Computed values

Crystal & Symmetry & Case & Theory & Remark & Result \\
\hline
cubic GeO & P213 & - & HSE & - & V/N 14.4 Å3/atom \\
Pb2SiGeC2 & P3m1 & - & r²SCAN & - & V/N 19.3 Å3/atom \\
monoclinic BiSbSTeSe & Cm & (100) plane strained biaxially by +2% & vdW-DF & - & V/N 33.9 Å3/atom \\
tetragonal BeCu2Cl4 & I-42m & at 8 GPa & GFN1-xTB (tight binding) & doubtful: it relaxed to a cell whose proportions differ from the given one's by over 8% & V/N 17.3 Å3/atom \\
L12 Co3Al & - & - & r2SCAN+rVV10 & - & density of states within about 0.4 eV of the Fermi energy 0.591 states/eV per atom; spin polarization ratio near the Fermi energy -46.06 %; maximum atom-resolved spin moment 1.598 μB \\
rhombohedral Ra2LaSbO6 & R-3 & - & PET-MAD-S 1.6 (machine-learned potential) & - & C44 69.75 GPa; Voigt-Reuss-Hill Poisson ratio ν_VRH 0.313; v_L (polycrystal) 4.861 km s⁻¹; S-wave velocity of the polycrystalline material 2.535 km s⁻¹; θ_D from elastic constants 329.6 K \\
orthorhombic SrAuZn2Ga & Imm2 & - & GGA-PBEsol & without LO-TO splitting & highest-frequency Γ mode without LO–TO splitting 182 cm⁻¹ \\
V2Fe3Al & P4/mmm & - & r²SCAN & - & lowest zone-centre optic mode frequency (negative when imaginary) 155.3 cm⁻¹ \\
rhombohedral Bi2Sb2STe5 & R3m & - & rVV10 & - & ΔE_f -0.20 eV atom⁻¹ \\
tetragonal Sc2TiGa & P4/mmm & - & SevenNet-l3i5 (machine-learned potential) & without LO-TO splitting & highest-frequency Γ mode without LO–TO splitting 220 cm⁻¹ \\
trigonal SrInFeF6 & P3m1 & in the BaInFeF6 lattice & r2SCAN+rVV10 & - & calculated bandgap 0.82 eV \\
rhombohedral LiYSSe & R3m & - & WC & - & V/N 21.0 Å3/atom \\
PbSb2O6-type CaSb2O6 & P-31m & (0001) plane strained biaxially by -4.5%, remaining dimensions unchanged & rev-vdW-DF2 & - & strain energy 69.36 meV/atom; average in-plane normal stress (+ tensile, − compressive) -19.73 GPa \\
orthorhombic ScBiO4 & Cmmm & - & HSE & - & calculated minimum direct band gap 1.749 eV \\
Cs2GeF2Cl4 & I4/mmm & at 3 GPa & r2SCAN+D3(BJ) & - & lowest zone-centre optic mode frequency (negative when imaginary) 14.46 cm⁻¹; mean electronic dielectric constant ε_∞ 2.786; isotropically averaged refractive index n(λ → ∞) 1.669; birefringence n_∥ − n_⊥ relative to the optic axis -0.069 \\
orthorhombic La2PdSi3 & Pmm2 & (001) plane strained biaxially by +1% & TASK & - & density of states within about 0.2 eV of the Fermi energy 0.304 states/eV per atom \\
monoclinic Ta2Li & P21/m & - & MACE-MPA-0 (machine-learned potential) & - & lowest zone-centre optic mode frequency (negative when imaginary) 52.28 cm⁻¹ \\
monoclinic Na2TiCrS4 & P2/m & in the Na2TiCrSe4 lattice & HSE & - & maximum atom-resolved spin moment 3.156 μB \\
Sr3Li2Mg2P4 & P-3m1 & - & GGA-PBEsol & - & ΔE_f -1.00 eV atom⁻¹ \\
orthorhombic NiRh3Al6 & Amm2 & - & TPSS & - & density of states within about 0.4 eV of the Fermi energy 0.420 states/eV per atom \\
monoclinic MgCu2SiSeTe3 & Cm & (001) plane strained biaxially by +2.25% & HSE & - & lowest zone-centre optic mode frequency (negative when imaginary) 52.91 cm⁻¹ \\
tetragonal SrLa2ZnO5 & I4/mcm & - & HSE & - & calculated bandgap 4.81 eV \\
tetragonal NaInCl4 & I-4 & - & HSE & doubtful: it relaxed to a cell whose proportions differ from the given one's by over 8% & calculated bandgap 5.48 eV \\
AlPS3Se & P1 & +1.6% biaxial strain in the (001) plane & GGA-PBEsol & - & calculated minimum direct band gap 1.986 eV \\